Computed values

CoCu₄Si₂S₇ (No. 5) by PET-OMat-S+D3(BJ) (machine-learned potential) (remark: not the ground state) → cell volume per atom 17 Å3/atom
Zn₄Ag₃MgBa₂ (No. 115), neutral silver vacancy defect (4-fold site), 30-site supercell, all Δμ = 0 relative to the elemental phases by PET-OMAD-S (machine-learned potential) → energy of formation 1.1 eV
AsS₂, neutral sulfur vacancy defect (next to 1 S) in a sheet, 30-atom simulation cell by vdW-DF-C09 → theoretical widest gap in the density of states around EF 1.559 eV, theoretical HOMO-LUMO gap 1.559 eV
Zn₅AgCa₂ (No. 11), neutral zinc vacancy defect (8-fold site), 32-atom simulation cell by DFT-LDA → mean density of states in a window of roughly ±0.4 eV centred on EF 0.492 states/eV per atom